{"compound": "Ir(111) (clean surface)", "system": "surface Ir atom (bonded to 9 Ir, and to O of the adsorbate; 0.1 Å above the adsorbate-free surface's top heavy atom) beside intact adsorbed AlMe2(OiPr), coverage 0.98 per nm²", "method": "r2SCAN+rVV10", "remark": "partly dissociated, with a bond stretched by over 18%", "shortest Ir–Ir bond [Å]": 2.67, "largest bonded Ir–Ir distance [Å]": 2.80, "distance from surface Ir to the bonded O atom of the adsorbate [Å]": 2.15}